compound  space group  case  method  remark  result
N adatom defect in free-standing monolayer MoTe2 (2H phase)  -  -  rev-vdW-DF2  the same atoms are lower as another defect; not checked against measurements  defect formation energy in the neutral charge state, with the chemical potential set by N2 gas 3.75 eV
a-SiO2 with a surface OH coverage of 4.1 per nm²  -  inhibitor layer of phenol (bound by phenol + OH* → C6H5O* + H2O), lateral cell area: 1.45 nm²  r²SCAN+rVV10  this method missed its lab check on layers' densities and losses; one patch of a glass that a learned potential made; the slab has a lower form; this layer may not form  incremental reaction energy per molecule from 0 to 0.7 molecules per nm² -0.29 eV; incremental reaction energy per molecule from 0.7 to 1.4 molecules per nm² -0.07 eV; incremental reaction energy per molecule from 1.4 to 2.1 molecules per nm² 0.03 eV; incremental reaction energy per molecule from 2.1 to 2.8 molecules per nm² -0.23 eV; incremental reaction energy per molecule from 2.8 to 3.4 molecules per nm² -0.17 eV; incremental reaction energy per molecule from 3.4 to 4.1 molecules per nm² 0.24 eV
TaSi2 (tantalum disilicide)  P6_222  N substituting for Ta in an off-center position  LAK + defect scattering theory  not checked against measurements; another form has nearly the same energy  orientationally averaged specific residual resistivity (dilute limit) 61.7 μΩ cm per at.%
solid Ga(py)Br3  -  molecular solid, space group: P21/c, formula units per primitive cell: 4  rev-vdW-DF2  -  average length of the Ga–Br bonds 2.335 angstrom; average length of the Ga–N bonds 2.004 angstrom; nearest Br–H distance between neighboring molecules 2.80 angstrom; nearest Br–C distance between neighboring molecules 3.61 angstrom; nearest Br–N distance between neighboring molecules 3.52 angstrom; nearest Br–Ga distance between neighboring molecules 4.31 angstrom
Ru  P63/mmc  open step along [1-100] on the (0001) surface, unreconstructed, one layer high  RPBE on rescaled PBEsol geometries  not checked against measurements; not resolved from the numerical error  step interaction parameter A (E_int/L = A/w² for step length L and terrace width w) 198 meV Å
adsorbed molybdenum cluster of 6 atoms on clean TaC(100)  -  most favorable lying-down configuration  r²SCAN+rVV10  -  shortest Mo-Mo distance in the cluster 2.37 angstrom; minimum distance to surface C atoms 2.00 angstrom; net Bader charge of the cluster 0.78 e; total Hirshfeld spin moment of the cluster 2.5 μ_B; E_adh, frozen free-cluster reference (positive = bound) 17.26 eV
amorphous In-Ga-Zn oxide (In:Ga:Zn = 1:1:4)  -  Ga atom (bonded to 4 O; 3.74 Å from the defect) at interstitial H (charge -1; as H on metal; nearest metals In at 1.8 Å, Ga at 2.4 Å, Zn at 2.6 Å, Zn at 2.7 Å and Ga at 3.3 Å)  r2SCAN  such values missed their lab check; a learned potential made the glass; usually not the lowest form at this charge  NQCC C_Q for Ga-71 9.9 MHz; EFG asymmetry parameter η 0.88
dissociation of adsorbed CH2NH2 into adsorbed CH2 and NH2 on the Si-terminated (112) surface of tetragonal WSi2  -  -  rev-vdW-DF2  this method missed its lab check  Ea from the adsorbed reactant 0.97 eV
the aqueous cleavage of the Si-O bond of Si(OSiH3)3-OH (a cluster model of SiO2) by water  -  3 further explicit waters, in pure water, associative path  ωB97M-V/SMD//B3LYP-D4  this method missed its lab check; in ωB97M-V/SMD it lies below a neighboring minimum, so is no barrier from that side  ΔG_TS1 relative to the sum of the isolated reactants (Si–O bond making, T = 25 °C) 53.6 kJ/mol; free energy of the hydrogen-transfer transition state TS2 with respect to the isolated reactants at 25 °C 77.8 kJ/mol; Gibbs free energy change at 25 °C from the isolated reactants to the third transition state (transfer of hydrogen) 75.7 kJ/mol; TS4 Gibbs energy ΔG referenced to the separate reactants at 25 °C (Si–O bond rupture) 48.7 kJ/mol
Ga-Zn-O in the amorphous phase (Ga:Zn at. ratio 2:1)  -  Ga atom (neighbours O at 1.85, 1.87 and 1.92 Å; H at 1.58 Å; nearest metal Zn at 2.81 Å; 1.58 Å from the defect) at an O vacancy holding one H (charge +1; as H on metal; the missing O was bonded to 2 Ga and 1 Zn; nearest metals Ga at 1.8 Å, Zn at 2.2 Å, Ga at 2.8 Å, Ga at 3.1 Å and Ga at 3.3 Å)  HSE06 ΔSCF on r²SCAN geometries  not checked against measurements; a learned potential made the glass; without the cell's charged background, about 0.2 eV higher per unit of positive charge  Ga 2p XPS binding energy shift vs. the mean over Ga atoms in the defect-free film -0.11 eV
the reaction CHOH* → CH* + OH* on Si-terminated hexagonal MoSi2(10-11)  -  -  r²SCAN+rVV10//rev-vdW-DF2  not checked against measurements  energy change of the surface reaction, each species adsorbed on its own -1.74 eV
a free-standing (110) film of 8 cation layers cut from polar orthorhombic (Pca21) HfO2  -  polar axis c, with 3 × (O added as a peroxide) on each face per 36 Å² cell  r²SCAN on r²SCAN+rVV10 geometries  not checked against measurements  surface energy σ (mean of both faces, relative to the crystal and free O2 at 0 K) 2.43 J m⁻²; relative energy (references: bulk monoclinic P21/c and free O2, 0 K) 754.5 meV per cation; ΔE_bulk of the parent phase relative to the m-phase (P21/c) 61.7 meV per cation; reaction energy per O added to the bare film as a peroxide from O2 (negative if favourable) 0.464 eV; absolute vacuum-level difference between the two surfaces 0.45 eV
Pca2₁ HfO2 with 3.12% Mn on cation sites, compensated by vacancies on 1.56% of O sites  -  cell and ions relaxed to zero stress, single Hf31MnO63 SQS cell  LDA  -  average low-frequency dielectric constant at constant strain 21.1; static dielectric constant for E ∥ a (long axis), clamped cell 18.9; ε22^S (static) 22.8; static k value along the polar c axis at fixed strain 21.5
Cl solute atom at the [1-10]-axis Σ11 symmetric tilt CSL boundary on the (113) plane of fcc Ir  -  1 solute atom per 0.86 nm²  RPBE  the same calculation in r2SCAN missed its lab check  minimum segregation energy over all sites, relative to a substitutional site in bulk Ir (negative if bound) -1.11 eV
C2H4* → 2 CH2* on Si-terminated Mo5Si3(110)  -  -  RPBE//rev-vdW-DF2  -  Ea from the adsorbed reactant 1.68 eV; Ea,app (from the gas-phase reactant) 0.76 eV
N-MoO2Cl* on AlN(0001) (surface Al terminated by 75% NH2 and 25% NH3), formed by reaction of MoO2Cl2 with N-H* and elimination of HCl  -  reaction MoO2Cl* + H2 → MoHO2* + HCl, in-plane cell area 1.00 nm², pressure of the gas 10 Pa  transition-state theory on rev-vdW-DF2//r²SCAN+rVV10  not checked against measurements; the adsorbed by-product has given its proton to another atom; the polar slab has an unscreened field; the precursor's own reaction is doubtful; the reference surface relaxed to a lower form  lg(r_net / s⁻¹) per site, competing pathways excluded, T = 150 °C -16.0; lg(r_net / s⁻¹) per site, competing pathways excluded, T = 250 °C -12.6; lg(r_net / s⁻¹) per site, competing pathways excluded, T = 350 °C -10.3; lg(r_net / s⁻¹) per site, competing pathways excluded, T = 450 °C -8.6